Computed values

Formula & Symmetry & Case & Theory & Remark & Substitution energy [eV] \\
\hline
D022 TiAl3 & I4/mmm & In substituting for Ti, 1 in 16 & optB86b-vdW & doubtful: it includes the strain energy of another functional's geometry & 2.93 \\